compound  system  theory  remark  shortest Br–Ir_surf bond distance [angstrom]  longest Br–Ir bond length to the surface [angstrom]  H···A hydrogen-bond length (accepted from O) [angstrom]  z − z(top heavy atom of the adsorbate-free surface) [angstrom]
(111) surface of iridium with 25% of its fcc hollows occupied by oxygen in a 2×2 superstructure  Br atom (bonded to 2 Ir of the surface; accepting an H bond from O) of reacted HBr (split into Br (on Ir) and H (on O)), θ = 0.98 nm⁻²  r2SCAN+rVV10  other products may be lower  2.57  2.63  2.43  0.9